AgGaSiS4 (I-4, no. 82), Ag monovacancy (V(Ag)); r2SCAN with HSE06 band edges (remark: further charges may be stable); (1−/0) CTL above the VBM: 0.29 eV; (1−/0) CTL below the CBM: 3.27 eV
silicon carbide (P6_3mc, no. 186), interstitial vanadium diffusion, 4H, neutral, unpaired electrons: 1; HSE06 (remark: The lowest form's or the saddle's largest moves, in the smaller cell and then in HSE06, add up to over 0.8 Å, so HSE06's value is less sure); migration barrier in the (0 0 1) plane: 3.07 eV
c-indium oxide, vacancy–Zn defect pair (V(In)–Zn(In)); HSE06 (remark: Zn_In–v_In(-4) may not be converged); metastable (4−/3−) CTL above the VBM: 2.52 eV; metastable (4−/3−) CTL below the CBM: 0.08 eV
Sr4As2O (I4/mmm), self-trapped electron; r2SCAN+rVV10 (remark: no self-trapped carrier was found); energy gain of the trapped state over the delocalized state: 0.00 eV
WMoS4 (Cmm2), W vacancy; r2SCAN+rVV10 with HSE06 band edges; no. of unpaired electrons for defect charge 0: 0.00; no. of unpaired electrons for defect charge -1: 1
Ni3Si (Pm-3m), dilute Pd solute; r2SCAN (remark: it replaces Ni; with a chemical potential of -0.16 eV for the replaced atom); heat of solution ΔH_sol from the pure element: 0.36 eV
Si2(CN2)N2 (Aea2, no. 41), Si self-interstitial (Si(i)); r2SCAN with HSE06 band edges (remark: further charges may be stable); (2−/1−) CTL above the VBM: 4.58 eV; (2−/1−) CTL below the CBM: 1.19 eV
AgSnO(PO4) (C2/c, no. 15), C at the O position (C(O)), Wyckoff position 8f (0.18, 0.42, 0.9); r2SCAN with HSE06 band edges; no. of unpaired electrons for defect charge +1: 1; no. of unpaired electrons for defect charge 0: 2; no. of unpaired electrons for defect charge -1: 1; no. of unpaired electrons for defect charge -2: 0.00
Ta2Ni3S8(110) surface (Pbam, no. 55), outermost layer Ni, subsurface S, S and Ta; r2SCAN; surface energy σ: 0.20 J/m^2
Sr6In2N(110) surface (Fm-3m, no. 225), outermost layer 2 Sr, subsurface Sr2In2N; r2SCAN; surface energy σ: 0.63 J/m^2
Ag2BeSnS4 (I-4, no. 82), Sb at the Sn position (Sb(Sn)); r2SCAN with HSE06 band edges; luminescence band width at 300 K for capture of a hole by the defect with charge 0: 0.35 eV
MgZn2Te3 (Cc), F on Te's site, site 4a at 0.37 0.41 0.11; r2SCAN+rVV10 with HSE06 band edges; zero-phonon line energy E_ZPL for capture of an electron by the defect with charge 0: 1.55 eV; Franck–Condon relaxation energy on electron trapping by the 0 charge state: 1.54 eV; average phonon energy for electron capture in charge state 0: 11 meV; HR factor S, lower limit (e⁻ capture, charge state 0): 140.6; classical nonradiative multiphonon (NMP) barrier for electron capture in charge state 0: 0.00 eV